Hf₂Ni₃Si (P6₃/mmc) by r2SCAN -> cell volume per atom 14 Å³ per atom
Hf₂RuSi₂ (P4/mbm) by r2SCAN -> nearest-neighbour Si–Si distance 2.41 angstrom, NN Ru–Si separation 2.44 angstrom, NN Hf–Si separation 2.66 angstrom
Mg₂InWO₆ (P1) by r2SCAN+U -> E above hull 60 meV per atom, mass density 6.59 g/cm³
Ti₈Ga₄C₃N (P-3m1) by r2SCAN -> mean atoms-in-molecules (AIM) basin volume for Ti 9.7 Å³, mean atoms-in-molecules (AIM) basin volume for Ga 21.8 Å³, mean atoms-in-molecules (AIM) basin volume for C 12.9 Å³, mean atoms-in-molecules (AIM) basin volume for N 11.7 Å³